Computed values

DFT (r2SCAN) run on Ga4InN4Sb (Cm) finished: ρ = 6.416 g cm⁻³, average nearest-neighbor distance ⟨dNN⟩ = 2.045 Å, a = 11.72 Å, lattice parameter b = 3.394 Å, unit-cell parameter c = 8.665 Å, β (conventional cell) = 120.9 degrees
rSCAN run on Al2In5P7 (P1), Cd_In center (site 3 of 5), 1/10 substitution (remark: doubtful: it includes the strain energy of another functional's geometry) finished: substitution energy = 1.24 eV
GW (G0W0 from HSE06) run on AlAsSiS (P3m1), sheet, 1 layer finished: calculated lowest direct bandgap = 4.101 eV
hybrid DFT (HSE06) run on Al6Ni (R-3) finished: electronic density of states near the Fermi level (within about 0.4 eV) = 0.295 states/eV per atom
DFT-PBEsol run on Bi4Pd4SeTe3 (R3) finished: volume per atom = 23.9 Å^3/atom
DFT (r2SCAN) run on YLuSc2O6 (R3), neutral Lu vacancy, 40-atom cell, from the pure elements finished: defect formation enthalpy ΔHf = 13.98 eV
DFT-PBEsol run on Au8Hf2Zn (Immm) finished: Debye temperature from elastic wave velocities = 190.4 K
PET-MAD-S 1.6+D3(BJ) (machine-learned potential) run on FrRb2TaTe4 (I-42m) finished: lowest optical-branch frequency at the BZ center (negative for an imaginary mode) = 27.25 1/cm
DFT-PBEsol run on yttrium orthoniobate (YNbO4) (P2/c), neutral Nb_i center, 24-site supercell, all Δμ = 0 relative to the elemental phases finished: defect formation enthalpy ΔHf = 2.74 eV
r²SCAN+SOC run on ThSi2-type YSi2 (I41/amd), (110) surface, 11.1 Å film finished: specific surface energy = 0.75 J m⁻²
DFT-PBEsol run on K2NiF4-type C2S, Co_Si center, 1/5 substitution finished: total spin magnetic moment of the cell = 1 Bohr magnetons, maximum local spin moment = 0.635 Bohr magnetons
hybrid DFT (HSE06) run on AgCo2Cu (R3m) finished: electronic density of states near the Fermi level (within about 0.2 eV) = 0.283 states/eV per atom, near-EF spin polarization = -24.64 %, maximum local spin moment = 2.170 Bohr magnetons